transition-state theory on optB88-vdW//r2SCAN+rVV10 gives the reaction [C7H5O2]* + HfCl4 → Cl* + [C7H5O2]HfCl3* at a full inhibitor layer of benzoic acid (bound by PhCOOH + OH* → C7H5O2* + H2O; 5.0 per nm²), less one molecule per cell, on a-HfO₂ with a surface OH coverage of 6.7 per nm² (in-plane cell area 1.19 nm², pressure of the gas 10 Pa) (remark: not checked against measurements; an unconfirmed saddle; in the adsorbed product the ligand only bridges to the surface; one patch of a glass that a learned potential made; other bonds change too; the product can fall back, so it assumes a further step that takes 1 s; with estimated vibrations) a log10 of the net rate per site in s⁻¹, ignoring competing reactions (150 °C) of -9.9, a log10 of the net rate per site in s⁻¹, ignoring competing reactions (250 °C) of -10.6 and a log10 of the net rate per site in s⁻¹, ignoring competing reactions (350 °C) of -11.0.